compound; space group; functional; result; experimental value
Ba2YCu2CoO7; Pmmm; r2SCAN+U shifted to the HSE06 gap; "long-wavelength refractive index 2.51; high-frequency relative permittivity 6.30; RI at 589 nm 3.16; Δn(λ → ∞) 0.276; Δn(589 nm) 0.544; optical absorption edge at 1 μm⁻¹ (direct transitions only) 1.96 eV"; -
Ba4As2O; I4mm, tetragonal; r2SCAN+rVV10 shifted to the HSE06 gap; "long-wavelength refractive index 2.75; high-frequency relative permittivity 7.57; RI at 589 nm 3.19; Δn(λ → ∞) 0.039; Δn(589 nm) 0.231; optical absorption edge at 1 μm⁻¹ (direct transitions only) 1.26 eV"; -
Fr2KYCl6; Fm-3m, cubic; r2SCAN+rVV10 shifted to the HSE06 gap; "long-wavelength refractive index 1.66; high-frequency relative permittivity 2.76; RI at 589 nm 1.68; Abbe's number 44; optical absorption edge at 1 μm⁻¹ (direct transitions only) 6.59 eV; calculated energy difference ΔE (absorption onset minus band gap) 0.19 eV"; -
YAgW2O8; C2/m, monoclinic; r2SCAN shifted to the HSE06 gap; "long-wavelength refractive index 2.14; high-frequency relative permittivity 4.57; RI at 589 nm 2.19; Δn(λ → ∞) 0.041; Δn(589 nm) 0.048; Abbe's number 29"; -
Cs2Cu2ZrS4; C222, orthorhombic; r2SCAN+rVV10 shifted to the HSE06 gap; "long-wavelength refractive index 2.25; high-frequency relative permittivity 5.06; RI at 589 nm 2.37; Δn(λ → ∞) 0.153; Δn(589 nm) 0.192; Abbe's number 14"; -
C12H18Cl4N4Zn; P-1, triclinic; r2SCAN+rVV10 shifted to the HSE06 gap; "long-wavelength refractive index 1.72; high-frequency relative permittivity 2.97; RI at 589 nm 1.77; Δn(λ → ∞) 0.166; Δn(589 nm) 0.186; Abbe's number 23"; -
C14H13BClF2N3O; P-1, triclinic; r2SCAN+rVV10 shifted to the HSE06 gap; "long-wavelength refractive index 2.02; high-frequency relative permittivity 4.10; RI at 589 nm 2.53; Δn(λ → ∞) 1.041; Δn(589 nm) 2.061; optical absorption edge at 1 μm⁻¹ (direct transitions only) 2.32 eV"; -
Tutton salt Rb2Mn(SeO4)2·6H2O; -; r2SCAN+U shifted to the HSE06 gap; "long-wavelength refractive index 1.55; high-frequency relative permittivity 2.39; RI at 589 nm 1.56; Δn(λ → ∞) 0.010; Δn(589 nm) 0.010; Abbe's number 60"; size of the birefringence = 0.0164 (monoclinic Tutton's salt, single crystal, at 589 nm)
Cs2LiBi; Cmcm, orthorhombic; r2SCAN+rVV10 shifted to the HSE06 gap; "long-wavelength refractive index 2.61; high-frequency relative permittivity 6.81; RI at 589 nm 3.83; Δn(λ → ∞) 0.101; Δn(589 nm) 0.680; optical absorption edge at 1 μm⁻¹ (direct transitions only) 1.45 eV"; -
HgTc2O8; P-3m1; r2SCAN+rVV10 shifted to the HSE06 gap; "long-wavelength refractive index 2.17; high-frequency relative permittivity 4.73; RI at 589 nm 2.26; Δn(λ → ∞) 0.053; Δn(589 nm) 0.060; Abbe's number 20"; -
Cs2KCoCl6; Immm, orthorhombic; r2SCAN+U+rVV10 shifted to the HSE06 gap; "long-wavelength refractive index 1.79; high-frequency relative permittivity 3.20; RI at 589 nm 1.91; optical absorption edge at 1 μm⁻¹ (direct transitions only) 2.38 eV; calculated energy difference ΔE (absorption onset minus band gap) 0.10 eV; optical absorption edge at 10 μm⁻¹ (direct transitions only) 2.74 eV"; -
C6H10N4O8S2Zn; P-1; r2SCAN+rVV10 shifted to the HSE06 gap; "long-wavelength refractive index 1.68; high-frequency relative permittivity 2.83; RI at 589 nm 1.70; Δn(λ → ∞) 0.171; Δn(589 nm) 0.187; Abbe's number 45"; -
C4H6N3NaO6; P2_1/c, monoclinic; r2SCAN+rVV10 shifted to the HSE06 gap; "long-wavelength refractive index 1.62; high-frequency relative permittivity 2.64; RI at 589 nm 1.65; Δn(λ → ∞) 0.310; Δn(589 nm) 0.334; Abbe's number 34"; -
Rb2La2CeO6; C2/m, monoclinic; r2SCAN shifted to the HSE06 gap; "long-wavelength refractive index 1.80; high-frequency relative permittivity 3.25; RI at 589 nm 1.84; Δn(λ → ∞) 0.137; Δn(589 nm) 0.151; Abbe's number 33"; -
ZnNi2O4; Cm, monoclinic; r2SCAN+U shifted to the HSE06 gap; "long-wavelength refractive index 2.82; high-frequency relative permittivity 7.93; RI at 589 nm 3.20; Δn(λ → ∞) 0.175; Δn(589 nm) 0.425; optical absorption edge at 1 μm⁻¹ (direct transitions only) 1.59 eV"; -
NaPuMoO4(SeO4); I-4, tetragonal; r2SCAN shifted to the HSE06 gap; "long-wavelength refractive index 1.96; high-frequency relative permittivity 3.83; RI at 589 nm 2.01; Δn(λ → ∞) 0.033; Δn(589 nm) 0.047; optical absorption edge at 1 μm⁻¹ (direct transitions only) 2.92 eV"; -
Ca7HfN6; Ibam; r2SCAN shifted to the HSE06 gap; "long-wavelength refractive index 2.32; high-frequency relative permittivity 5.39; RI at 589 nm 2.49; Δn(λ → ∞) 0.044; Δn(589 nm) 0.046; optical absorption edge at 1 μm⁻¹ (direct transitions only) 2.55 eV"; -
stannite Cu2CdSnS4; I-42m, tetragonal; r2SCAN shifted to the HSE06 gap; "long-wavelength refractive index 2.83; high-frequency relative permittivity 7.99; RI at 589 nm 3.03; Δn(λ → ∞) 0.174; Δn(589 nm) 0.130; optical absorption edge at 1 μm⁻¹ (direct transitions only) 1.08 eV"; -
C9H5ClN2OS; P-1; r2SCAN+rVV10 shifted to the HSE06 gap; "long-wavelength refractive index 1.84; high-frequency relative permittivity 3.40; RI at 589 nm 1.90; Δn(λ → ∞) 0.428; Δn(589 nm) 0.499; Abbe's number 20"; -
Cs2AmCl8; C2/m, monoclinic; r2SCAN+rVV10 shifted to the HSE06 gap; "long-wavelength refractive index 1.81; high-frequency relative permittivity 3.27; RI at 589 nm 1.99; Δn(λ → ∞) 0.184; Δn(589 nm) 0.384; optical absorption edge at 1 μm⁻¹ (direct transitions only) 2.14 eV"; -
Sc2IrO6; P42/mnm; r2SCAN shifted to the HSE06 gap; "long-wavelength refractive index 2.70; high-frequency relative permittivity 7.30; RI at 589 nm 3.32; Δn(λ → ∞) 0.108; Δn(589 nm) 0.277; optical absorption edge at 1 μm⁻¹ (direct transitions only) 1.60 eV"; -
K2NaVS4; Pmn21; r2SCAN+rVV10 shifted to the HSE06 gap; "long-wavelength refractive index 2.12; high-frequency relative permittivity 4.48; RI at 589 nm 2.36; Δn(λ → ∞) 0.012; Δn(589 nm) 0.025; optical absorption edge at 1 μm⁻¹ (direct transitions only) 2.59 eV"; -
Ag3I2F; Cmcm, orthorhombic; r2SCAN+rVV10 shifted to the HSE06 gap; "long-wavelength refractive index 2.22; high-frequency relative permittivity 4.94; RI at 589 nm 2.34; Δn(λ → ∞) 0.088; Δn(589 nm) 0.086; Abbe's number 14"; -
C10H17Br2N3; P2_1, monoclinic; r2SCAN+rVV10 shifted to the HSE06 gap; "long-wavelength refractive index 1.72; high-frequency relative permittivity 2.95; RI at 589 nm 1.76; Δn(λ → ∞) 0.143; Δn(589 nm) 0.160; Abbe's number 26"; -